HSE06 gives N_O near the a-HfO2/a-InGaZn4O7 interface (interface 2, depth 0.8 Å into a-InGaZn4O7, CN(Hf) = 1, CN(In) = 1, CN(Zn) = 2) (remark: one site in one model; a metastable level; the glass itself may hold the carrier; includes a wider rearrangement of the stack; this method missed its lab check; includes rebonding) a charge transition level above the a-InGaZn4O7 VBM for 0 → +1, at the fixed geometry of the initial charge state of 0.19 eV, a Franck-Condon relaxation energy in charge state +1 after the vertical transition from 0 of 2.20 eV and an offset ΔQ of the potential energy minima in the configuration coordinate diagram, +1/0 of 15.7 amu^½ Å.